clean Ir(111), surface Ir atom (bonded to 9 Ir, and to S of the adsorbate; 0.1 Å above the adsorbate-free surface's top heavy atom; one of 3 alike) beside adsorbed atomic S, at a coverage of 0.98/nm² by r2SCAN+rVV10 -> d_min(Ir–Ir) 2.68 Å, max. Ir-Ir bond distance 2.79 Å, surface–adsorbate Ir–S bond length 2.29 Å